Computed values

crystal  case  method  remark  EA [eV]
ZrSeTe  sheet  HSE06  doubtful  5.13
ZnSnBr6  sheet  r²SCAN  -  5.18
GaTe  sheet  GGA-PBEsol  -  3.88
PbCdBr4  sheet, biaxial in-plane strain ε = +0.5%  GGA-PBEsol  -  3.75
GeSe  sheet  HSE06  -  3.26
BiSbTe3  sheet  LDA  -  4.78
NbWReS6  sheet, biaxial in-plane strain ε = +3.6%  GGA-PBE  -  4.92
CdTeMoO6  sheet, uniaxially strained in-plane by +3%, normal to a shortest lattice vector, remaining dimensions unchanged  LDA  -  5.11
Na2H6SnSe6  sheet  GGA-PBEsol  -  3.46
Bi2Se2Te  sheet, -2% biaxial strain in its plane  GGA-PBE  -  4.62
CdCl2  sheet  HSE06@PBE  -  3.66
BiSbSe3  sheet  GGA-PBEsol  -  5.01
Sn3Se4S2  sheet, uniaxial strain of -2% in the sheet plane, transverse to the shortest primitive vector  r²SCAN  -  5.21
Hf2TeSeS2  sheet  r²SCAN  -  4.91
GeSb2Se4  sheet  rev-vdW-DF2  doubtful  4.98
Sb2STe2  sheet, -1.2% biaxial strain in its plane  GGA-PBE  -  4.29
SnBr2  sheet  PW91  -  4.39
GeSb2Se2Te2  sheet, -1.5% biaxial strain in its plane  RPBE  doubtful  4.92
As4P3I3  sheet, biaxial in-plane strain ε = +4%  r²SCAN  doubtful  5.43
WSeTe  sheet  HSE06  -  3.51
SnGeS2Se2  sheet  HSE06  doubtful  5.18
GeS  sheet  LDA  -  3.52
GaSe  sheet, biaxial in-plane strain ε = +1.5%  PBEsol+D3  -  3.98
In5GaTe2Se4  sheet, +3% biaxial strain in its plane  GGA-PBE  doubtful  4.70